Calculated properties

At the r2SCAN+rVV10//rev-vdW-DF2 level, Mo((CH3)3CN)2(N(CH3)2)2* → Mo((CH3)3CN)2(N(CH3)2)* + N(CH3)2* on Mo(110) at an Si precoverage of 11.4 nm⁻² (1.75 nm² cell) (remark: the same calculation in rev-vdW-DF2 missed its lab check on clean surfaces' barriers; the surface itself rearranges) shows an activation barrier from the adsorbed reactant of 0.79 eV, an energy of the transition state relative to the gas-phase reactant of -2.47 eV and an energy of the transition state less that on the clean surface, both relative to the gas of 2.07 eV.
At the RPBE//rev-vdW-DF2 level, RuH(PF3)2* → RuH(PF3)* + PF3* on the (110) face of CsCl-type RuSi, Ru/Si-terminated, with an Si precoverage of 12.3 per nm² (0.97 nm² cell) (remark: the surface itself rearranges) shows an activation barrier from the adsorbed reactant of 1.06 eV, a reverse activation barrier from the separately adsorbed products of 0.59 eV and an energy of the transition state less that on the clean surface, both relative to the gas of -0.51 eV.
At the optB88-vdW//rev-vdW-DF2 level, Si3H8(a) → SiH3SiHSiH3(a) + H(a) on Si-terminated NbSi2(10-12) predosed to a coverage of 9.1 Cl atoms/nm² (1.53 nm² cell) (remark: the same calculation in rev-vdW-DF2 missed its lab check on clean surfaces' barriers; the surface itself rearranges; an adsorbed state may be short-lived; it may split as it lands; the layer has a lower arrangement that the search missed; the barrier may be too high, as the path starts above the reactants' lowest state; the layer rearranges into a higher form than its reference, and a lower one may exist; the search may have missed a lower arrangement of the layer; may include a further rebuilding of the surface) shows an activation barrier from the adsorbed reactant of 2.41 eV.
According to rev-vdW-DF2, the reaction Ru(acac)2(CO)2* → Ru(acac)(CO)2* + acac* on Ru(10-15) precovered with 5.9 CO per nm² (1.69 nm² cell, acac: acetylacetonate) (remark: this method missed its lab check on clean surfaces' barriers; DFT didn't follow the whole path) has an activation barrier from the adsorbed reactant of 1.37 eV.
According to r2SCAN+rVV10//rev-vdW-DF2, the reaction CoH(PF3)3* → Co(PF3)3* + H* on Co(0001) (remark: the same calculation in rev-vdW-DF2 missed its lab check) has an activation barrier from the adsorbed reactant of 0.17 eV.
According to optB88-vdW//rev-vdW-DF2, the reaction SiHCl3* → SiHCl2* + Cl* on Si-terminated tetragonal MoSi2(112) precovered with 2.4 (CH3)3CN per nm² (1.65 nm² cell) (remark: the same calculation in rev-vdW-DF2 missed its lab check on clean surfaces' barriers; the barrier may be too low, as DFT didn't follow the whole path) has an activation barrier from the adsorbed reactant of 1.56 eV and an energy of the transition state relative to the gas-phase reactant of 1.04 eV.
At the r2SCAN+rVV10//rev-vdW-DF2 level, Hf(NH2)Br4(ads) → HfBr4(ads) + NH2(ads) on mixed-terminated (Hf/N) HfN(100) (remark: the same calculation in rev-vdW-DF2 missed its lab check) shows an activation barrier from the adsorbed reactant of 1.12 eV.
According to r2SCAN+rVV10//rev-vdW-DF2, the surface reaction CHCO_ads → CHC_ads + O_ads on single-crystal Rh(100) (remark: the same calculation in rev-vdW-DF2 missed its lab check) has an activation barrier from the adsorbed reactant of 1.76 eV.
According to RPBE//rev-vdW-DF2, the reaction TiCpCl2* → TiCpCl* + Cl* on Si-terminated TiSi(210) (axes b < c < a) has an activation barrier from the adsorbed reactant of 0.37 eV.
According to rev-vdW-DF2, hydrogen loss from adsorbed SiH3CH3 (SiH3CH3* → SiH2CH3* + H*) on the Si-terminated C54-TiSi2(111) slab carrying 1.7 preadsorbed C6H6/nm² (1.82 nm² cell) (remark: this method missed its lab check on clean surfaces' barriers; an adsorbed state may be short-lived) has an activation barrier from the adsorbed reactant of 0.07 eV.
According to optB88-vdW//rev-vdW-DF2, IrCl(CO)3* ⟶ IrCl(CO)2* + CO* on Al/Ir-terminated IrAl(110) with a CH3 areal density of 5.9 per nm² (1.02 nm² cell) (remark: the same calculation in rev-vdW-DF2 missed its lab check on clean surfaces' barriers) has an activation barrier from the adsorbed reactant of 0.39 eV, an energy of the transition state relative to the gas-phase reactant of -2.10 eV and an energy of the transition state less that on the clean surface, both relative to the gas of 0.74 eV.
At the optB88-vdW//rev-vdW-DF2 level, *Mo(PF3)6 → *Mo(PF3)5 + *PF3 on the Si-terminated (110) facet of Mo5Si3 (remark: the same calculation in rev-vdW-DF2 missed its lab check) shows an activation barrier from the adsorbed reactant of 1.23 eV and an energy of the transition state relative to the gas-phase reactant of 0.55 eV.
According to RPBE//rev-vdW-DF2, CNH* dissociation into NH* and C* on the Al/Ru-terminated RuAl(110) surface has an activation barrier from the adsorbed reactant of 1.17 eV.
According to optB88-vdW//rev-vdW-DF2, the splitting of surface-bound HCOOH into surface-bound HCOO and one hydrogen adatom on iridium (211) precovered with methylcyclopentadienyl at an areal density of 1.6 nm⁻² (1.82 nm² cell) (remark: the same calculation in rev-vdW-DF2 missed its lab check on clean surfaces' barriers) has an activation barrier from the adsorbed reactant of 0.18 eV and a reverse activation barrier from the separately adsorbed products of 1.39 eV.
According to RPBE//rev-vdW-DF2, the SiH2I2* → SiHI2* + H* step on PtSi(011) with Si termination, axes b < a < c, and 6.3 Cl per nm² preadsorbed (1.58 nm² cell) (remark: the surface itself rearranges; the reactant is unbound in this method, so this means little) has an activation barrier from the adsorbed reactant of 2.62 eV.
At the optB88-vdW//rev-vdW-DF2 level, H loss from adsorbed H2O to give OH* and H* on the Al/Rh termination of RhAl(110) after preadsorption of 3.0 AlCl/nm² (1.01 nm² cell) (remark: the same calculation in rev-vdW-DF2 missed its lab check on clean surfaces' barriers; the search may have missed a lower arrangement of the layer) shows an activation barrier from the adsorbed reactant of 0.69 eV, a reverse activation barrier from the separately adsorbed products of 1.03 eV and an energy of the transition state less that on the clean surface, both relative to the gas of -0.02 eV.
According to rev-vdW-DF2, the reaction AlH(Me-amd)* → AlH* + Me-amd* on Al/Cu-terminated θ-CuAl2(101) (Me-amd: N,N'-dimethylacetamidinate) (remark: this method missed its lab check) has an activation barrier from the adsorbed reactant of 0.78 eV.
At the r2SCAN+rVV10//rev-vdW-DF2 level, the reaction Cu(Cp)* → Cu* + (Cp)* on Cu(111) (remark: the same calculation in rev-vdW-DF2 missed its lab check) shows an activation barrier from the adsorbed reactant of 0.50 eV.
According to optB88-vdW//rev-vdW-DF2, the reaction Al(dmap)Cl2* → AlCl2* + dmap* on Al/Cu-terminated η2-CuAl(001) (axes b < c < a) (dmap: 1-dimethylamino-2-propoxide) (remark: the same calculation in rev-vdW-DF2 missed its lab check; the surface itself rearranges; DFT didn't follow the whole path) has an activation barrier from the adsorbed reactant of 0.93 eV and an energy of the transition state relative to the gas-phase reactant of -1.17 eV.
At the rev-vdW-DF2 level, the reaction Ni(CH2CHCH2)(Cp)* → Ni(CH2CHCH)(Cp)* + H* on Ni/Si-terminated NiSi(111) precovered with 2.6 H per nm² (1.16 nm² cell) (remark: this method missed its lab check on clean surfaces' barriers; the layer rearranges into a higher form than its reference, and a lower one may exist; the surface itself rearranges) shows an activation barrier from the adsorbed reactant of 1.12 eV.
At the RPBE//rev-vdW-DF2 level, the reaction cyclo[C(CH)CCCHCH]* → cyclo[CCCCHCH]* + CH* on Al-terminated D023-ZrAl3(110) shows an activation barrier from the adsorbed reactant of 1.83 eV.
At the rev-vdW-DF2 level, the reaction Rh(CH2CHCH2)(CO)2* → Rh(CH2CHCH)(CO)2* + H* on Si-terminated MnP-type RhSi(011) (axes b < a < c) precovered with 3.8 CH2CHCH2 per nm² (1.58 nm² cell) (remark: this method missed its lab check on clean surfaces' barriers; the layer has a lower arrangement that the search missed; the barrier may be far too high, as the path may not begin at the reactant's lowest pose; the barrier may be too low, as DFT didn't follow the whole path) shows an activation barrier from the adsorbed reactant of 1.30 eV and an energy of the transition state less that on the clean surface, both relative to the gas of 1.02 eV.
According to r2SCAN+rVV10//rev-vdW-DF2, the reaction AlH(CH3)2* → AlH(CH3)* + CH3* on Al/Ni-terminated NiAl(110) precovered with 1.2 iPr-dad per nm² (1.64 nm² cell, iPr-dad: 1,4-diisopropyl-1,4-diazabutadiene) (remark: the same calculation in rev-vdW-DF2 missed its lab check on clean surfaces' barriers) has an activation barrier from the adsorbed reactant of 0.47 eV, a reverse activation barrier from the separately adsorbed products of 0.26 eV and an energy of the transition state relative to the gas-phase reactant of -1.66 eV.
At the r2SCAN+rVV10//rev-vdW-DF2 level, the cleavage of SiH2Cl2* into SiH2Cl* and Cl* on the (100) face of Co/Si-terminated CoSi predosed with 1.3 iPr-amd per square nanometre (1.56 nm² cell, iPr-amd: N,N'-diisopropylacetamidinate) (remark: the same calculation in rev-vdW-DF2 missed its lab check on clean surfaces' barriers; it may split as it lands; the barrier may be too high, as the path starts above the reactants' lowest state; the slab's lower magnetic state isn't used) shows an activation barrier from the adsorbed reactant of 0.58 eV.
At the r2SCAN+rVV10//rev-vdW-DF2 level, Si3H8* → SiH3SiH2* + SiH3* on tetragonal WSi2(112) (Si-terminated) with 4.0 N(CH3)2/nm² preadsorbed (1.24 nm² cell) (remark: the same calculation in rev-vdW-DF2 missed its lab check on clean surfaces' barriers) shows an activation barrier from the adsorbed reactant of 1.65 eV, a reverse activation barrier from the separately adsorbed products of 2.39 eV, an energy of the transition state relative to the gas-phase reactant of 1.20 eV and an energy of the transition state less that on the clean surface, both relative to the gas of 1.29 eV.
At the rev-vdW-DF2 level, cyclo[CH2CH2CH2CHCH2CH2CHCH]* → cod* + H* on Pt(111) (cod: 1,5-cyclooctadiene) (remark: this method missed its lab check) shows an activation barrier from the adsorbed reactant of 0.87 eV.
At the RPBE//rev-vdW-DF2 level, the reaction Ni(CH2CHCH2)2* → Ni(CH2CHCH2)* + CH2CHCH2* on Si-terminated NiSi2(111) precovered with 5.2 CH3 per nm² (1.15 nm² cell) (remark: the barrier may be too high, as the path starts above the reactants' lowest state; the saddle has no imaginary mode on a rigid slab; the reactant is unbound in this method, so this means little) shows an activation barrier from the adsorbed reactant of 0.36 eV.
According to RPBE//rev-vdW-DF2, the reaction SiCl4* → SiCl3* + Cl* on Si-terminated Mo3Si(110) precovered with 7.4 Br per nm² (1.35 nm² cell) (remark: the saddle has no imaginary mode on a rigid slab; the layer rearranges into a higher form than its reference, and a lower one may exist; a lower path may have been missed; the reactant is unbound in this method, so this means little) has an activation barrier from the adsorbed reactant of 3.77 eV.
According to RPBE//rev-vdW-DF2, the dissociation of adsorbed SiH2I2 into adsorbed SiH2I and adsorbed I on the Si-terminated (111) surface of CoSi2 precovered with 6.3 I per nm² (1.12 nm² cell) (remark: the layer has a lower arrangement that the search missed; a lower path may have been missed; the reactant is unbound in this method, so this means little) has an activation barrier from the adsorbed reactant of 1.83 eV.
According to RPBE//rev-vdW-DF2, Al(CH3)2Cl* → Al(CH3)2* + Cl* on Al-precovered Al/Sc-terminated Al3Sc(111) (16.4 Al/nm²) (1.16 nm² cell) (remark: the surface itself rearranges; an adsorbed state may be short-lived) has an activation barrier from the adsorbed reactant of 0.54 eV.
According to optB88-vdW//rev-vdW-DF2, *SiF3 → *SiF2 + *F on the Si/Ti-terminated Ti5Si3(0001) facet (remark: the same calculation in rev-vdW-DF2 missed its lab check; the program warned about an electronic state) has an activation barrier from the adsorbed reactant of 0.95 eV.
According to r2SCAN+rVV10//rev-vdW-DF2, the reaction SiI3OCH3* → SiI2OCH3* + I* on Si-terminated HfSi(210) (axes b < c < a) (remark: the same calculation in rev-vdW-DF2 missed its lab check; an adsorbate has partly split; it probably has a faster way to split) has an activation barrier from the adsorbed reactant of 0.08 eV.